* amorphous InGaZnO4 of low density (5.53 g/cm³), O atom (bonded to 2 In and 2 Zn at 1.94 to 2.32 Å), defect-free, quenched sample 4: LAK on r2SCAN geometries (remark: such values missed their lab check; a learned potential made the glass; the sign means little, as η is near 1) NQCC C_Q for ¹⁷O 0.95 MHz